DFT results

Within r²SCAN with spin-orbit coupling, ScSbTe3 (R3m) is found to have a CB-edge spin splitting Δc from r2SCAN of 292 meV, a coefficient of the k-linear term in the conduction-band-edge spin splitting calculated with r2SCAN of 3.49 eV Å, a Rashba contribution to the spin texture at the conduction band edge (r2SCAN) of 100 %, a fraction of the CBM spin texture along a single axis (r2SCAN) of 50 %, an overall uniaxial spin fraction at the conduction band minimum in r²SCAN of 50 % and a valley splitting energy at the top of the valence band with the r2SCAN meta-GGA of 0.000 meV.
Within r²SCAN with spin-orbit coupling, Zn5Te4S (Imm2) is found to have a CB-edge spin splitting Δc from r2SCAN of 0.000 meV, a coefficient of the k-linear term in the conduction-band-edge spin splitting calculated with r2SCAN of 0.15 eV Å, a Rashba contribution to the spin texture at the conduction band edge (r2SCAN) of 100 %, a fraction of the CBM spin texture along a single axis (r2SCAN) of 57 %, an overall uniaxial spin fraction at the conduction band minimum in r²SCAN of 57 % and a valley splitting energy at the top of the valence band with the r2SCAN meta-GGA of 0.000 meV.
orthorhombic Mg₃Te₂Se (Cmc2₁) was studied in r²SCAN with spin-orbit coupling, where its CB-edge spin splitting Δc from r2SCAN equals 0.000 meV, its coefficient of the k-linear term in the conduction-band-edge spin splitting calculated with r2SCAN equals 0.02 eV Å, its Rashba contribution to the spin texture at the conduction band edge (r2SCAN) equals 0.00 % and its valley splitting energy at the top of the valence band with the r2SCAN meta-GGA equals 0.000 meV.